Calculations on AgLaPt in P4/nmm (lattice fixed to that of MgLaPt) with DFT-PBEsol yield a resistivity from phonons at 300 K (in the basal plane) of 16.81 μΩ cm, a resistivity from phonons at 300 K (along c) of 19.46 μΩ cm, an electron-phonon coupling constant λ of 0.279 and an electrons' mean free path at 300 K of 10.52 nm.
With DFT-PBEsol, we obtain for Ti<sub>2</sub>S in P-3m1 (lattice fixed to that of Zr<sub>2</sub>S) (remark: doubtful) a resistivity from phonons at 300 K (in the basal plane) of 121.8 μΩ cm, a resistivity from phonons at 300 K (along c) of 89.04 μΩ cm, an electron-phonon coupling constant λ of 0.224 and an electrons' mean free path at 300 K of 4.254 nm. In the lab, unstrained Ti2S (Pnnm) shows a resistivity of 300 μΩ cm (293 K).
With DFT-r2SCAN, we obtain for Zr<sub>2</sub>AgAl<sub>3</sub> in R-3m a resistivity from phonons at 300 K (in the basal plane) of 40.82 μΩ cm, a resistivity from phonons at 300 K (along c) of 42.38 μΩ cm and an electrons' mean free path at 300 K of 5.338 nm.
Calculations on Ta<sub>4</sub>GaC<sub>2</sub>P in P-6m2 with DFT-r2SCAN yield a resistivity from phonons at 300 K (in the basal plane) of 15.76 μΩ cm, a resistivity from phonons at 300 K (along c) of 59.27 μΩ cm, an electron-phonon coupling constant λ of 0.454 and an electrons' mean free path at 300 K of 7.108 nm.
Calculations on LaTi<sub>2</sub>Ir<sub>2</sub> in I4/mmm with DFT-r2SCAN yield a resistivity from phonons at 300 K (in the basal plane) of 39.74 μΩ cm, a resistivity from phonons at 300 K (along c) of 68.05 μΩ cm, an electron-phonon coupling constant λ of 0.469 and an electrons' mean free path at 300 K of 3.294 nm.
With DFT-r2SCAN, we obtain for V<sub>2</sub>RhSi<sub>2</sub> in P4/mbm a resistivity from phonons at 300 K (in the basal plane) of 74.45 μΩ cm, a resistivity from phonons at 300 K (along c) of 67.48 μΩ cm, an electron-phonon coupling constant λ of 0.502 and an electrons' mean free path at 300 K of 3.175 nm.
Calculations on Zr<sub>3</sub>CN<sub>2</sub> in P-3m1 with DFT-r2SCAN yield a resistivity from phonons at 300 K (in the basal plane) of 15.52 μΩ cm, a resistivity from phonons at 300 K (along c) of 15.88 μΩ cm, an electron-phonon coupling constant λ of 0.654 and an electrons' mean free path at 300 K of 6.016 nm.
Calculations on Zr<sub>3</sub>NbZn<sub>2</sub> in P4/mmm with DFT-r2SCAN yield a resistivity from phonons at 300 K (in the basal plane) of 43.61 μΩ cm, a resistivity from phonons at 300 K (along c) of 130.4 μΩ cm, an electron-phonon coupling constant λ of 0.937 and an electrons' mean free path at 300 K of 2.144 nm.
Calculations on HfZrZnAg in P4mm (lattice fixed to that of HfZrAuAg) with DFT-r2SCAN yield a resistivity from phonons at 300 K (in the basal plane) of 18.92 μΩ cm, a resistivity from phonons at 300 K (along c) of 82.89 μΩ cm, an electron-phonon coupling constant λ of 0.277 and an electrons' mean free path at 300 K of 8.347 nm.
Calculations on La3Sb2Te in P-3m1 with DFT-r2SCAN yield a resistivity from phonons at 300 K (in the basal plane) of 24.98 μΩ cm, a resistivity from phonons at 300 K (along c) of 27.56 μΩ cm, an electron-phonon coupling constant λ of 0.199 and an electrons' mean free path at 300 K of 11.39 nm.
Calculations on TiRhCu<sub>2</sub>Al<sub>8</sub> in P422 with DFT-r2SCAN yield a resistivity from phonons at 300 K (in the basal plane) of 68.37 μΩ cm, a resistivity from phonons at 300 K (along c) of 30.68 μΩ cm, an electron-phonon coupling constant λ of 0.508 and an electrons' mean free path at 300 K of 4.405 nm.
With DFT-PBEsol, we obtain for Ca2PtAuN in P4/mmm (on the lattice of Ca2NiAuN) a resistivity from phonons at 300 K (in the basal plane) of 16.39 μΩ cm, a resistivity from phonons at 300 K (along c) of 5.107 μΩ cm, an electron-phonon coupling constant λ of 0.256 and an electrons' mean free path at 300 K of 14.54 nm.